Simulation summary

- S_Si defect in the topmost plane of the Si-terminated (011) surface of IrSi, indexed with b < a < c: r²SCAN+rVV10 on rescaled rev-vdW-DF2 geometries (remark: the same calculation in rev-vdW-DF2 missed its lab check on pure metals; reference state: a whole plane shifted sideways, so it may depend on the slab's size) energy of segregation from the corresponding site 4.5 Å deep to this site (negative if favorable) -1.64 eV
- Ge (space group Fd-3m), Tl on Ge's site at the extrinsic stacking fault on (111), charge -1: r²SCAN (VASP) (remark: not checked against measurements) E_seg at the site nearest the fault plane, negative for binding 0.014 eV, E_seg at the most stable site near the fault, negative for binding -0.034 eV
- Al3 Sc1 (space group Pm-3m, cubic), substitutional Mn solute on the Al site at a coherent (111) twin boundary: RPBE on r²SCAN geometries (remark: not checked against measurements) E_seg at the site nearest the fault plane, negative for binding -0.048 eV
- Al1 Ir1 (space group Pm-3m, cubic), substitutional Pt on the Ir sublattice at an anti-phase boundary on (110), fault vector 1/2[1-11], slid laterally off the ideal configuration: PBEsol on r²SCAN geometries (remark: not checked against measurements) E_seg at the site nearest the fault plane, negative for binding -0.811 eV